DFT results

La6MnZnN2 (space group I4/mmm, #139) by PBEsol => volume 23.2 Å³/atom
chalcopyrite MgGeAs2 by HSEsol => volume 24.2 Å³/atom
MgCd4ZnS6 (space group P3m1, #156) by PET-MAD-S 1.6 (machine-learned potential) => volume 23.9 Å³/atom
Zr2ZnGa3 (space group R-3m, #166) by vdW-DF2 => volume 18.5 Å³/atom
Ti2Pt2SnSi (space group P-4m2) by TM => volume 18.0 Å³/atom
Ni2AuCd (space group P4/mmm, #123), ε_[100] = -0.5%, uniaxial by PBEsol => volume 13.9 Å³/atom
Ra2AsI (space group R-3m, #166) by PET-MAD-S 1.6 (machine-learned potential) => volume 47.2 Å³/atom
Zr2Sb2S (space group I4/mmm, #139) by PBEsol => volume 35.8 Å³/atom
Li2BaSnTe2Se2 (space group Fmm2, #42) by PET-OMat-S (machine-learned potential) => volume 31.1 Å³/atom
CsLi2TeCl (space group I4mm) by LDA => volume 26.4 Å³/atom
KNaSb2O4 (space group C2) by MACE-MPA-0 (machine-learned potential) => volume 19.0 Å³/atom
ScZn3InO6 (space group R3m, #160) by r2SCAN+rVV10 => volume 12.3 Å³/atom